Simulation summary

interstitial hydrogen near the interface between HfO2 and Si(001), 0.7 Å into the amorphous HfO2 from interface 1, the upper (001) face of Si against HfO2, bonded to 1 O at charge +1, bonded to 1 Hf + 1 Si at charge -1
functional: r2SCAN
remark: one site in one model; one charge is only metastable; its rebonding leaves an atom further out short of a bond; its depth differs with its charge; the same calculation in HSE06 missed its lab check
transition level above valence band of Si (+1/0): 2.19 eV

Br-covered Rh(111) at a coverage of 4.0 Br atoms/nm², starting from the clean surface, reaction Br(g) → Br(surface), A = 0.75 nm² per surface cell
functional: rev-vdW-DF2//r2SCAN+rVV10
remark: r2SCAN+rVV10 missed its lab check; r2SCAN+rVV10's magnetism here may be an artefact
mean reaction energy (from zero up to this coverage): -3.35 eV

InN (space group P63mc) doped with 2.0×10²¹ cm⁻³ Ge (6.25% of the In sublattice), periodically repeated neutral dopants, lattice constants fixed at the undoped r2SCAN values
functional: r2SCAN
remark: the same calculation in HSE06 missed its lab check
change from spin-orbit coupling in the optical effective mass (undoped host with as many electrons in rigid bands): 0.0 %

I-covered Ir(100) at a coverage of 10.2 I atoms/nm², starting from the clean surface, removal of one surface atom as IrI3(g), A = 1.18 nm² per surface cell
functional: r2SCAN+rVV10
remark: not checked against measurements; a rebuilt layer, which a real surface needn't reach; an upper bound
removal energy (at the easiest site found, with any ligands taken from the surface): 3.25 eV

A-lanthana, pair made of a N dopant on an O site and a N dopant on an O site, charge +3, spin 1/2, on the O site with 4 La at a mean 2.39 Å and the O site with 4 La at a mean 2.39 Å, about Ci symmetry, nucleus: O with 6 La at 2.55 to 2.92 Å, 3.29 Å from the atom with the most spin, mean of 4 alike
functional: DD-PBE0 on HSE06 geometries
isotropic ¹⁷O hyperfine coupling a: -1.54 MHz
axial ¹⁷O hyperfine coupling b (A∥ = a + 2b): -1.46 MHz
quadrupole coupling eQVzz/h of ¹⁷O: -0.91 MHz
net spin on the atom (in its Voronoi cell): 0.010 electrons

PdAl (space group P2_13), Al_Pd antisite paired with an Pd interstitial, most stable configuration found
functional: r2SCAN + dilute-defect thermodynamics with r2SCAN vibrations
remark: not checked against measurements
log10 of the equilibrium concentration per lattice site at 400 °C (stoichiometric crystal): -25.0
log10 of the equilibrium concentration per lattice site at 400 °C (0.2 at.% excess Al): -20.9
log10 of the equilibrium concentration per lattice site at 400 °C (0.2 at.% excess Pd): -29.0

activated complex in the gas-phase protolytic reaction between WO2ClF and HF that yields WO2F2 and HCl, singlet-state reaction
functional: ωB97X-D3(BJ)
H-Cl distance (forming bond): 1.48 Å
H-Cl Mayer bond order (forming bond): 0.60

substitutional Zn on the Pd site in amorphous Pd80Si20, site average
functional: RPBE on r2SCAN geometries
remark: not checked against measurements; a learned potential made the glass
substitution energy (against bulk Zn and bulk Pd): -0.14 eV

gas-phase ion-pair formation e⁻ + YCl3(PMe3) → YCl3⁻ + PMe3⁺ + e⁻
functional: PBE0-D3(BJ)//ωB97X-D3(BJ)
remark: not checked against measurements
thermochemical threshold energy at 0 K: 7.58 eV

loss of one F atom from adsorbed MoF5 to the Mo(110) surface, leaving MoF4* and F*, at a fluorine precoverage of 10.7 atoms per nm², lateral cell area: 1.12 nm²
functional: harmonic transition-state theory on RPBE//rev-vdW-DF2
remark: the layer has a lower arrangement that the search missed; the layer rearranges into a higher form than its reference, and a lower one may exist; may be too fast, as any rise to the separated fragments isn't counted
log10 of the reaction probability per collision from the gas (300 °C, if the layer doesn't block it): -3.0

α-aluminum oxide (space group R-3c), pair made of a vacancy on the O sublattice and a Hf dopant on an Al site, charge 0, spin 1/2, about C1 symmetry, nucleus: O with 4 Al at 1.86 to 2.02 Å, 3.01 Å from the atom with the most spin
functional: r2SCAN on HSE06 geometries
quadrupole coupling eQVzz/h of ¹⁷O: 2.52 MHz
net spin on the atom (in its Voronoi cell): 0.030 electrons

amorphous In-Ga-Zn oxide (In:Ga:Zn = 5:1:6), In atom (bonded to 6 O; 3.27 Å from the defect) at an O vacancy (charge 0; the missing O was bonded to 4 Zn; nearest metals Zn at 1.5 Å, Zn at 1.6 Å, Zn at 1.7 Å, Zn at 2.9 Å and Zn at 3.2 Å)
functional: HSE06 on r2SCAN geometries
remark: such values missed their lab check, which had only other elements; a learned potential made the glass
quadrupole coupling C_Q of ¹¹⁵In: 331 MHz